Calculations on ZrTa5C2 (C2/m) with r2SCAN yield a net magnetic moment of 0.00 μB/atom.

Calculations on CuCoCr2Te6 (R3m) with r2SCAN+rVV10 yield a net magnetic moment of 0.55 μB/atom.

With r2SCAN+U, we obtain for TiV2O6 (titanium vanadium oxide) (C2/m, no. 12) a net magnetic moment of 0.00 μB/atom.

Calculations on the Sc-Zr-Ti-Fe compound ScZr4Ti3Fe16 (P-43m, no. 215) with r2SCAN yield a net magnetic moment of 1.14 μB/atom.